Calculated properties

Er3CeS6 (space group P21/m, #11), 600 K by r²SCAN → a-axis lattice thermal conductivity 1.3 W/mK, b-direction phonon thermal conductivity kph 2.2 W/mK, c-axis phonon thermal conductivity kph 1.7 W/mK
WTi3 (space group Fm-3m, #225), 300 K by r²SCAN (remark: metallic, and in good metals electrons carry most of the heat; the lattice part leaves out scattering by electrons, so may be too high) → phonon thermal conductivity (κph) 6.0 W/mK, κL (isotopically pure) 6.1 W/mK, lattice thermal conductivity at a grain size of 100 nm 5.1 W/mK, phonon thermal diffusivity Dph 2.5 mm²/s, isochoric heat capacity per unit volume 2.38 MJ/(m³ K), heat-capacity-weighted phonon–phonon linewidth in per cent of frequency 2.0
InLa2SbO7 (space group Imma, #74), 600 K by r²SCAN → a-axis lattice thermal conductivity 2.2 W/mK, b-direction phonon thermal conductivity kph 2.9 W/mK, c-axis phonon thermal conductivity kph 2.3 W/mK
LiSbF6 (lithium hexafluoroantimonate) (space group R-3, #148), 300 K by r²SCAN → phonon thermal conductivity (κph) 1.8 W/mK, κL (isotopically pure) 1.8 W/mK, lattice thermal conductivity at a grain size of 100 nm 1.6 W/mK, phonon thermal diffusivity Dph 0.70 mm²/s, isochoric heat capacity per unit volume 2.62 MJ/(m³ K), heat-capacity-weighted phonon–phonon linewidth in per cent of frequency 6.7
FeNbTe3 (space group P21/m), at 600 K by r2SCAN+rVV10 → a-axis lattice thermal conductivity 0.81 W/mK, b-direction phonon thermal conductivity kph 3.6 W/mK, c-axis phonon thermal conductivity kph 2.2 W/mK
Bi2Te2S (space group R3m, #160), 300 K by r2SCAN+rVV10 → a-axis lattice thermal conductivity 1.6 W/mK, b-direction phonon thermal conductivity kph 1.6 W/mK, c-axis phonon thermal conductivity kph 0.57 W/mK
PrBi2O4I (space group P4/mmm), at 600 K by r²SCAN → phonon thermal conductivity (κph) 2.4 W/mK, κL (isotopically pure) 2.4 W/mK, lattice thermal conductivity at a grain size of 100 nm 2.1 W/mK, phonon thermal diffusivity Dph 1.2 mm²/s, isochoric heat capacity per unit volume 2.05 MJ/(m³ K), heat-capacity-weighted phonon–phonon linewidth in per cent of frequency 7.6
NbFeNi2O6 (space group R3, #146), 600 K by r2SCAN+U → phonon thermal conductivity (κph) 4.2 W/mK, κL (isotopically pure) 4.2 W/mK, lattice thermal conductivity at a grain size of 100 nm 3.3 W/mK, phonon thermal diffusivity Dph 1.1 mm²/s, isochoric heat capacity per unit volume 3.68 MJ/(m³ K), heat-capacity-weighted phonon–phonon linewidth in per cent of frequency 4.7